| formula | theory | remark | reaction energy (each species adsorbed separately) [eV] |
|---|---|---|---|
| reaction Ta(N(CH3)2)2(NH3)* → Ta(N(CH3)2)(NH3)* + N(CH3)2* on N-terminated ε-TaN(10-11) | optB88-vdW//rev-vdW-DF2 | this method puts whole depositions too far uphill | -0.04 |
| Al(CH3CH(CH2)CH3)Cl2* → AlCl2* + CH3CH(CH2)CH3* on CoAl(110) (mixed Al/Co termination) | rev-vdW-DF2 | this method puts whole depositions too far uphill | -0.21 |